DFT results

Task: estimate the r2SCAN meta-GGA result for anatase-type SnO$_{2}$.
Answer: K$_{0}$ 166 GPa
Experimentally, SnO2 (cassiterite, P42/mnm) has a bulk modulus of 200 GPa (isothermal).

Q: What does r2SCAN meta-GGA give for AuPd$_{6}$La$_{2}$B in C2/m?
A: The Bader volume averaged over La sites is 21.9 Å3, the Bader volume averaged over Pd sites is 19.5 Å3, the Bader volume averaged over Au sites is 23.2 Å3 and the Bader volume averaged over B sites is 6.0 Å3.

Q: What does r2SCAN meta-GGA give for Zn$_{11}$ScGe in C2/m?
A: The ε$_{2}$^inter(3 eV) is 22 and the ε$_{2}$^inter(5 eV) is 3.9.

Q: What does HSE06 hybrid DFT give for C$_{16}$H$_{16}$CuN$_{2}$O$_{10}$ in P-1?
A: The theoretical energy gap is 2.77 eV.

Task: estimate the r2SCAN+U result for InCo$_{4}$O$_{8}$ in C2/m.
Answer: B/G 1.80, longitudinal sound velocity v$_{L}$ 6.51 km/s, shear wave velocity 3.68 km/s, average elastic wave velocity v$_{m}$ 4.09 km/s, T$_{D}$ 553 K and minimum lattice contribution to the thermal conductivity 1.6 W/(m·K)

Q: What does r2SCAN shifted to the HSE06 gap give for PtCeH$_{5}$ in Imm2?
A: The long-wavelength index of refraction is 3.48, the ε$_{∞}$ is 12.1, the index of refraction at 589 nm is 2.61, the long-wavelength Δn is 1.198, the birefringence Δn at 589 nm is 0.614 and the direct absorption edge (α = 1 μm⁻¹) is 0.67 eV.

Task: estimate the r2SCAN meta-GGA result for BiHf$_{3}$ in Cmcm.
Answer: ρλ product along the least favorable axis 18.4 ×10⁻¹⁶ Ω m²

Task: estimate the r2SCAN+rVV10 result for RbKPtP2 in Cmcm.
Answer: Rb 4p PDOS per atom integrated over occupied states 6.0, band center ε_4p − E$_{VBM}$ of occupied Rb states -12.60 eV, K 3p PDOS per atom integrated over occupied states 6.0, band center ε_3p − E$_{VBM}$ of occupied K states -15.55 eV, Pt 5d PDOS per atom integrated over occupied states 9.0 and band center ε_5d − E$_{VBM}$ of occupied Pt states -3.35 eV

Q: What does r2SCAN+rVV10 give for MnMgTe$_{4}$ in P2$_{1}$/c?
A: The C$_{44}$ is 28.4 GPa, the C$_{55}$ is 27.8 GPa, the C$_{66}$ is 27.7 GPa, the C$_{15}$ is -0.8 GPa, the C$_{25}$ is 0.8 GPa and the C$_{35}$ is 0.2 GPa.

Q: What does r2SCAN+rVV10 shifted to the HSE06 gap give for Na2SrThCl8 in P2/m?
A: The direct absorption edge (α = 1 μm⁻¹) is 5.61 eV, the theoretical excess of the optical onset over the energy gap is 0.39 eV, the direct absorption edge (α = 10 μm⁻¹) is 6.48 eV, the coefficient of direct absorption for 589 nm light is 0.00 per μm and the ideal solar cell efficiency η (thickness L = 0.5 μm, direct absorption) is 0.0 %.

Q: What does r2SCAN meta-GGA give for Pb$_{3}$Zr$_{5}$S in P6$_{3}$/mcm?
A: The colour parameter L* is 74, the redness (a*) is 1, the b* value is 1 and the C* (CIELAB color) is 1.

Q: What does r2SCAN shifted to the HSE06 gap give for ULa$_{2}$N$_{4}$ in Pbam?
A: The long-wavelength index of refraction is 2.78, the ε$_{∞}$ is 7.73, the index of refraction at 589 nm is 3.01, the long-wavelength Δn is 0.040, the birefringence Δn at 589 nm is 0.064 and the direct absorption edge (α = 1 μm⁻¹) is 2.75 eV.

Q: What does r2SCAN meta-GGA give for YScB12 in P4/mmm?
A: The ε$_{2}$^inter(3 eV) is 7.9 and the ε$_{2}$^inter(5 eV) is 8.8.

Task: estimate the r2SCAN+U result for Ba2CeNbO6 in C2/m.
Answer: distance between the nearest niobium and oxygen atoms 2.00 angstrom, distance between the nearest cerium and oxygen atoms 2.36 angstrom and distance between the nearest barium and oxygen atoms 2.70 angstrom

Task: estimate the r2SCAN+rVV10 result for NiRb$_{2}$S$_{2}$ in Immm.
Answer: Ni quadrupolar coupling constant C$_{Q}$ (absolute value) 52.1 MHz, position of the highest-frequency peak in the nickel NQR spectrum 26.0 MHz, zz component of the S electric-field-gradient tensor in its principal axis system -7.04 ×10²¹ V/m², EFG asymmetry (S) 0.36, S quadrupolar coupling constant C$_{Q}$ (absolute value) 11.8 MHz and position of the highest-frequency peak in the sulfur NQR spectrum 6.04 MHz

Q: What does r2SCAN meta-GGA give for Mg10Zn3In3 in P-62m?
A: The atomic volume is 21.3 Å3/atom.

Q: What does r2SCAN meta-GGA give for FeW$_{5}$Ta$_{6}$ in Immm?
A: The Ta 5d PDOS per atom integrated over occupied states is 4.0, the mean energy of the filled tantalum 5d states measured from the Fermi level is -2.28 eV, the W 5d PDOS per atom integrated over occupied states is 5.0, the mean energy of the filled tungsten 5d states measured from the Fermi level is -2.14 eV, the Fe 3d PDOS per atom integrated over occupied states is 6.8 and the mean energy of the filled iron 3d states measured from the Fermi level is -1.93 eV.

Q: What does r2SCAN meta-GGA give for CsMoHP2O9 in P21/c?
A: The Cs 5p PDOS per atom integrated over occupied states is 6.0, the band center ε_5p − E$_{VBM}$ of occupied Cs states is -5.36 eV, the Mo 4d PDOS per atom integrated over occupied states is 3.4, the band center ε_4d − E$_{VBM}$ of occupied Mo states is -3.76 eV, the H 1s PDOS per atom integrated over occupied states is 0.4 and the band center ε_1s − E$_{VBM}$ of occupied H states is -7.34 eV.

Task: estimate the r2SCAN meta-GGA result for AuCaF$_{4}$ in I4/mcm.
Answer: magnetic moment per atom 0.00 Bohr magnetons per atom

Task: estimate the r2SCAN+U result for CrMn$_{2}$CuO$_{6}$ in P1.
Answer: theoretical band gap E$_{g}$ of the nonmetallic spin channel 2.90 eV

Q: What does HSE06 hybrid DFT give for L21 AlNbRu$_{2}$?
A: The theoretical lowest direct bandgap is 0.34 eV, the theoretical SOC-corrected band gap is 0.18 eV and the theoretical E$_{g}$^dir (with SOC) is 0.34 eV.

Q: What does r2SCAN+rVV10 give for Rb2US4 in I4/mmm?
A: The E$_{f}$ is -1.48 eV atom⁻¹.

Task: estimate the r2SCAN+rVV10 result for NaSbBr2Cl4 in P42/m.
Answer: Sb quadrupolar coupling constant C$_{Q}$ (absolute value) 45.4 MHz, position of the highest-frequency peak in the antimony NQR spectrum 13.6 MHz, zz component of the Br electric-field-gradient tensor in its principal axis system 55.3 ×10²¹ V/m², EFG asymmetry (Br) 0.09, Br quadrupolar coupling constant C$_{Q}$ (absolute value) 413 MHz and position of the highest-frequency peak in the bromine NQR spectrum 207 MHz

Task: estimate the r2SCAN meta-GGA result for Ni$_{9}$MnGe$_{2}$ in P4/mmm.
Answer: magnetic moment per atom 0.58 Bohr magnetons per atom